SnPtCu2 (space group Pmmn, orthorhombic) / r²SCAN / shortest Cu–Cu distance: 2.62 Å / shortest Cu–Pt bond length: 2.70 Å / shortest Pt–Sn bond length: 2.73 Å
C4H7N3O4S (space group P2_1/c, monoclinic) / r2SCAN+rVV10 / shortest H–N bond length: 1.01 Å / shortest H–O bond length: 1.01 Å / shortest C–H bond length: 1.08 Å / shortest C–N bond length: 1.32 Å / shortest O–S bond length: 1.45 Å
Pd4MgSc5 (space group P4/mmm, tetragonal) / r²SCAN / shortest Sc–Pd bond length: 2.80 Å / shortest Sc–Mg bond length: 3.20 Å
BeTlNaI4 (space group P2_1/m, monoclinic) / r2SCAN+rVV10 / shortest Be–I bond length: 2.41 Å / shortest Na–I bond length: 3.14 Å / shortest Tl–I bond length: 3.45 Å
Cu2La3Si4 (space group C2/m, monoclinic) / r²SCAN / shortest Cu–Si bond length: 2.34 Å / shortest La–Cu bond length: 3.17 Å / shortest La–Si bond length: 3.21 Å
InPdHfLi (space group F-43m, cubic) / r²SCAN / shortest Hf–Pd bond length: 2.80 Å / shortest Li–Hf bond length: 2.80 Å / shortest Li–In bond length: 2.80 Å
InNaF3 (space group C2/m, monoclinic) / r²SCAN / shortest In–F bond length: 2.07 Å / shortest Na–F bond length: 2.21 Å
PtIrZrSc (space group F-43m, cubic) / r²SCAN / shortest Sc–Ir bond length: 2.85 Å / shortest Sc–Pt bond length: 2.85 Å / shortest Zr–Ir bond length: 2.85 Å
WUCd2O8 (space group Cmmm, orthorhombic) / r²SCAN / shortest W–O bond length: 1.86 Å / shortest U–O bond length: 1.93 Å / shortest Cd–O bond length: 2.22 Å
Ca2Rh5GaSi2 (space group P4/mbm) / r²SCAN / shortest Rh–Si bond length: 2.37 Å / shortest Rh–Ga bond length: 2.69 Å / shortest Ca–Si bond length: 2.80 Å
Rb2CmTe3O12 (space group C2/m, monoclinic) / r²SCAN / shortest Te–O bond length: 1.87 Å / shortest Cm–O bond length: 2.15 Å / shortest Rb–O bond length: 3.09 Å
HfAu3NaTe4 (space group P-43m, cubic) / r2SCAN+rVV10 / shortest Hf–Te bond length: 2.72 Å / shortest Au–Te bond length: 2.78 Å / shortest Na–Te bond length: 2.90 Å
C22H17As (space group P2_1, monoclinic) / r2SCAN+rVV10 / shortest C–H bond length: 1.08 Å / shortest C–C distance: 1.36 Å / shortest C–As bond length: 1.94 Å
Ag2Pd2Ba7 (space group Imm2, orthorhombic) / r²SCAN / shortest Ba–Pd bond length: 3.30 Å / shortest Ba–Ag bond length: 3.44 Å
GaPd2CaGe (space group P4/nmm, tetragonal) / r²SCAN / shortest Pd–Ge bond length: 2.47 Å / shortest Pd–Ga bond length: 2.55 Å / shortest Ca–Ge bond length: 3.23 Å
Cr3V (space group Cmcm, orthorhombic) / r²SCAN / shortest V–Cr bond length: 2.54 Å / shortest Cr–Cr distance: 2.55 Å
CaPd3Si2 (space group P6/mmm) / r²SCAN / shortest Pd–Si bond length: 2.47 Å / shortest Ca–Si bond length: 3.24 Å
Pd7PtCu4 (space group P-1) / r²SCAN / shortest Pd–Cu bond length: 2.61 Å / shortest Pd–Pt bond length: 2.69 Å
Pb2In2RbCs (space group P4mm, tetragonal) / r²SCAN / shortest In–Pb bond length: 3.12 Å / shortest Rb–Pb bond length: 3.74 Å / shortest Cs–Pb bond length: 3.81 Å
Au4Pd3Mg2 (space group C2/m, monoclinic) / r²SCAN / shortest Mg–Pd bond length: 2.79 Å / shortest Pd–Au bond length: 2.82 Å
C22H18N4O4 (space group P-1) / r2SCAN+rVV10 / shortest H–N bond length: 1.01 Å / shortest C–H bond length: 1.08 Å / shortest C–O bond length: 1.25 Å / shortest C–N bond length: 1.33 Å / shortest C–C distance: 1.37 Å
Bi2Sn2KRb (space group P3m1, trigonal) / r2SCAN+rVV10 / shortest Sn–Bi bond length: 2.99 Å / shortest K–Bi bond length: 3.59 Å / shortest Rb–Bi bond length: 3.71 Å
Al2NiMg (space group Cmcm, orthorhombic) / r²SCAN / shortest Ni–Al bond length: 2.45 Å / shortest Mg–Ni bond length: 2.58 Å
YVGe3 (space group P63/mmc) / r²SCAN / shortest Ge–Ge distance: 2.51 Å / shortest V–Ge bond length: 2.53 Å / shortest Y–Ge bond length: 3.09 Å